DFT results

Zn2SiGeP3Sb [P1] by DFT-HSE06 -> heat of formation -0.22 eV per atom
Au2HgSiSTe3 [Cm] by optPBE-vdW -> heat of formation -0.07 eV per atom
D019 WIr₃ by vdW-DF2 -> heat of formation -0.31 eV per atom
HfPtPd₂ [No. 123] by rMS-RPBEl -> heat of formation -1.01 eV per atom
Ag₂Cu₃ [No. 123] by DFT (LDA) (remark: doubtful: it includes the strain energy of another functional's geometry) -> heat of formation 0.07 eV per atom
NbSn₂PtSe₈ [No. 10] by HSE06+D3(BJ) (remark: doubtful: it includes the strain energy of another functional's geometry) -> heat of formation -0.47 eV per atom
Sc₈FeRu₃Pd₄ [No. 139] by DFT-r2SCAN -> heat of formation -0.76 eV per atom
CsKNa₂Te₂ [No. 164] by mBEEF (remark: doubtful: it includes the strain energy of another functional's geometry) -> heat of formation -1.16 eV per atom
W₄Ru₃Ir [No. 42] by DFT-r2SCAN -> heat of formation 0.00 eV per atom
Ca2SiTeSe3 [Amm2] by PET-OMat-S (machine-learned potential) -> heat of formation -1.08 eV per atom
ZnIn2GeN4 [I-42m] by r2SCAN+D3(BJ)-ATM (remark: doubtful: it includes the strain energy of another functional's geometry) -> heat of formation -0.20 eV per atom
V₂MnGeN [No. 140] by SevenNet-0 (machine-learned potential) (remark: doubtful: it relaxed to a cell whose proportions differ from the given one's by over 8%) -> heat of formation -0.61 eV per atom
Ta3V3RhNi [R3] by LAK (remark: doubtful: it includes the strain energy of another functional's geometry) -> heat of formation -0.17 eV per atom
V₄Mn₇NiGa₄ [No. 215] by DFT-PBEsol (remark: doubtful) -> heat of formation -0.29 eV per atom
LaC₈ [No. 191] by r2SCAN+SOC -> heat of formation -0.18 eV per atom
HfMoSb [No. 139] by DFT-PBEsol -> heat of formation -0.33 eV per atom